B3 H4 Na3 O8 in Cc, monoclinic by r2SCAN -> Kurtz–Perry effective second-harmonic generation coefficient d_KP 0.34 pm/V, maximum second-order NLO coefficient d for co-polarized fundamental and SH waves 0.59 pm/V, nonlinear optical Miller delta δ_M 0.153 pm/V
C₁₀H₁₀LiNO₃ in C2, monoclinic by r2SCAN -> Kurtz–Perry effective second-harmonic generation coefficient d_KP 2.68 pm/V, maximum second-order NLO coefficient d for co-polarized fundamental and SH waves 4.40 pm/V, nonlinear optical Miller delta δ_M 0.389 pm/V
Al2 Se6 Zn3 in R3, rhombohedral by r2SCAN -> Kurtz–Perry effective second-harmonic generation coefficient d_KP 7.98 pm/V, maximum second-order NLO coefficient d for co-polarized fundamental and SH waves 14.4 pm/V, nonlinear optical Miller delta δ_M 0.073 pm/V
Te1 Zn1 in P6₃mc, hexagonal by r2SCAN -> Kurtz–Perry effective second-harmonic generation coefficient d_KP 31.5 pm/V, maximum second-order NLO coefficient d for co-polarized fundamental and SH waves 60.2 pm/V, nonlinear optical Miller delta δ_M 0.101 pm/V
Ba1 Ga2 O4 in Cmc2₁, orthorhombic by r2SCAN -> Kurtz–Perry effective second-harmonic generation coefficient d_KP 1.49 pm/V, maximum second-order NLO coefficient d for co-polarized fundamental and SH waves 2.54 pm/V, nonlinear optical Miller delta δ_M 0.124 pm/V
Bi1 Ca2 Nb1 O6 in Cmc2₁, orthorhombic by r2SCAN -> Kurtz–Perry effective second-harmonic generation coefficient d_KP 1.50 pm/V, maximum second-order NLO coefficient d for co-polarized fundamental and SH waves 2.77 pm/V, nonlinear optical Miller delta δ_M 0.068 pm/V
Ag1 Bi1 Cr4 O14 in I4, tetragonal by r2SCAN -> Kurtz–Perry effective second-harmonic generation coefficient d_KP 5.39 pm/V, maximum second-order NLO coefficient d for co-polarized fundamental and SH waves 10.2 pm/V, nonlinear optical Miller delta δ_M 0.095 pm/V
Ge-fresnoite (Ba₂TiGe₂O₈) in P4bm, tetragonal by r2SCAN -> Kurtz–Perry effective second-harmonic generation coefficient d_KP 3.09 pm/V, maximum second-order NLO coefficient d for co-polarized fundamental and SH waves 3.54 pm/V, nonlinear optical Miller delta δ_M 0.261 pm/V